DFT results

With r2SCAN+rVV10, we obtain for yttrium molybdenum oxide (Y₆MoO₁₂) (No. 148) a volume per atom of 13.4 Å3/atom.